Computed values

Calculations on Zn2SnGeAs4 (C2) with GGA-PBEsol yield a lattice parameter a of 8.133 angstrom, a lattice constant b of 11.45 angstrom, a cell length c of 5.754 angstrom, a calculated density of 5.445 g cm⁻³, a mean NN distance of 2.462 angstrom and a mean nearest-neighbour (NN) distance of tin for a coordination number of 4 of 2.610 angstrom.
With r²SCAN, we obtain for Hg3Zn5Te8 (Cm) a lattice parameter a of 15.38 angstrom, a lattice constant b of 8.881 angstrom and a cell length c of 7.707 angstrom.
With GGA-PBEsol, we obtain for Ga<sub>Ni</sub> (site 4 of 4) in rhombohedral CoFe<sub>3</sub>Ni<sub>4</sub> (#160) (6.25% Ga substitution) a lattice parameter a of 2.470 angstrom, a cell length c of 48.89 angstrom, a mean dopant-site bond length (CN = 12) of 2.493 angstrom and a relative variation of the volume per atom of 2.153 %.
Calculations on orthorhombic AgCu<sub>2</sub>In<sub>8</sub>Ni (#21) with r²SCAN yield a lattice parameter a of 5.346 angstrom, a lattice constant b of 9.404 angstrom and a cell length c of 9.500 angstrom.
With r²SCAN, we obtain for F<sub>O</sub> (site 1 of 3) in monoclinic MnO<sub>3</sub>Zn<sub>2</sub> (#9) (1-in-18 replacement) a lattice parameter a of 5.676 angstrom, a lattice constant b of 9.841 angstrom, a cell length c of 5.634 angstrom, a mean dopant-site bond length (CN = 4) of 2.185 angstrom and a relative variation of the volume per atom of 1.613 %.
With r²SCAN, we obtain for V substituting for In in PdIn (Pm-3m) (1 in 16) a lattice parameter a of 3.259 angstrom, a mean dopant-site bond length (CN = 8) of 2.830 angstrom and a relative variation of the volume per atom of -0.639 %.
With GGA-PBEsol, we obtain for hexagonal AuC<sub>2</sub>Na (#187) a lattice parameter a of 4.391 angstrom, a calculated density of 4.687 g cm⁻³, a mean NN distance of 1.768 angstrom and a mean nearest-neighbour (NN) distance of sodium for a coordination number of 6 of 2.611 angstrom.
Calculations on Zn<sub>Pd</sub> in orthorhombic Cu<sub>2</sub>La<sub>5</sub>Pd (#69) (1-in-4 replacement) with GGA-PBEsol yield a lattice parameter a of 10.33 angstrom, a lattice constant b of 10.30 angstrom, a cell length c of 15.71 angstrom, a mean dopant-site bond length (CN = 8) of 3.176 angstrom and a relative variation of the volume per atom of 0.554 %.
Calculations on In substituting for Al (next to 6 Al, 6 Ni and 2 Pt) in PtNi2Al3 (Pmmm) (1 in 12) with r²SCAN yield a lattice parameter a of 2.969 angstrom, a lattice constant b of 5.883 angstrom, a cell length c of 8.899 angstrom, a mean dopant-site bond length (CN = 14) of 2.788 angstrom and a relative variation of the volume per atom of 2.348 %.
Calculations on orthorhombic CaF<sub>6</sub>Zr (#67) with r²SCAN yield a lattice parameter a of 7.502 angstrom, a lattice constant b of 10.55 angstrom and a cell length c of 5.173 angstrom.
With r²SCAN, we obtain for Ta<sub>Nb</sub> (6-fold site) in rhombohedral AlC<sub>3</sub>Nb<sub>2</sub>Ti (#160) (1-in-8 replacement) a lattice parameter a of 3.128 angstrom, a cell length c of 29.44 angstrom, a mean dopant-site bond length (CN = 6) of 2.226 angstrom and a relative variation of the volume per atom of -0.084 %.
Calculations on Si<sub>N</sub> (site 1 of 8) in rhombohedral ordered Sc<sub>0.5</sub>In<sub>0.5</sub>N (#160) (1-in-24 replacement) with r²SCAN yield a lattice parameter a of 3.278 angstrom, a cell length c of 63.64 angstrom, a mean dopant-site bond length (CN = 6) of 2.501 angstrom and a relative variation of the volume per atom of 2.910 %.
With r²SCAN, we obtain for Y3Zn2Al7 (R-3m) a lattice parameter a of 5.523 angstrom and a cell length c of 25.73 angstrom.
Calculations on monoclinic ordered Cd<sub>0.6</sub>Hg<sub>0.4</sub>Se<sub>0.4</sub>Te<sub>0.6</sub> (#8) with HSE yield a lattice parameter a of 15.03 angstrom, a lattice constant b of 4.536 angstrom, a cell length c of 11.09 angstrom, a calculated density of 6.469 g cm⁻³, a mean NN distance of 2.738 angstrom and a ∠(a, c) of the conventional cell of 119.7 degrees.
Calculations on Bi<sub>Sn</sub> (next to 4 S and 2 Se) in orthorhombic ordered Pb<sub>2</sub>SnS<sub>1.5</sub>Se<sub>1.5</sub> (#25) (1-in-4 replacement) with r²SCAN yield a lattice parameter a of 4.309 angstrom, a lattice constant b of 6.030 angstrom, a cell length c of 12.66 angstrom, a mean dopant-site bond length (CN = 6) of 2.933 angstrom and a relative variation of the volume per atom of 0.054 %.
With r²SCAN, we obtain for RbClF (I4/mmm) a lattice parameter a of 3.977 angstrom and a cell length c of 18.70 angstrom.
Calculations on rhombohedral Ge<sub>2</sub>Sc<sub>2</sub>Te<sub>5</sub> (#160) with r2SCAN+rVV10 yield a lattice parameter a of 4.082 angstrom and a cell length c of 54.27 angstrom.
With r²SCAN, we obtain for Be<sub>Pd</sub> in pyrite-type N<sub>2</sub>Pd (1-in-8 replacement) a lattice parameter a of 4.905 angstrom, a mean dopant-site bond length (CN = 6) of 2.035 angstrom and a relative variation of the volume per atom of -6.980 %.
Calculations on Mo<sub>Zn</sub> in chalcopyrite GeP<sub>2</sub>Zn (#122) (1-in-8 replacement) with r²SCAN yield a lattice parameter a of 5.446 angstrom, a cell length c of 10.77 angstrom, a mean dopant-site bond length (CN = 4) of 2.325 angstrom and a relative variation of the volume per atom of 0.494 %.
Calculations on AgHS (Ama2) with r²SCAN yield a lattice parameter a of 6.039 angstrom, a lattice constant b of 6.260 angstrom, a cell length c of 5.660 angstrom, a calculated density of 4.375 g cm⁻³, a mean NN distance of 1.743 angstrom and a closest atom–atom distance of 1.346 angstrom.
Calculations on monoclinic CaIrLaZn (#5) with r²SCAN yield a lattice parameter a of 4.181 angstrom, a lattice constant b of 11.38 angstrom, a cell length c of 4.135 angstrom, a calculated density of 7.370 g cm⁻³, a mean NN distance of 2.824 angstrom and a mean nearest-neighbour (NN) distance of lanthanum for a coordination number of 7 of 3.100 angstrom.
With GGA-PBEsol, we obtain for a (100) surface slab of InPd<sub>2</sub>Ti<sub>2</sub> (ca. 11 Å thick, in the ordered crystal's own setting) a lattice parameter a of 3.098 angstrom, a lattice constant b of 7.316 angstrom, a mean NN distance of 2.642 angstrom and a height difference Δz between the highest and lowest atoms of 9.242 angstrom.
Calculations on trigonal S<sub>8</sub>Sn<sub>3</sub>Ti (#164) with r2SCAN+D3(BJ) yield a lattice parameter a of 3.603 angstrom and a cell length c of 23.53 angstrom.
With r²SCAN, we obtain for trigonal Ga<sub>2</sub>In<sub>3</sub>N<sub>6</sub>Sc (#156) a lattice parameter a of 3.415 angstrom and a cell length c of 16.61 angstrom.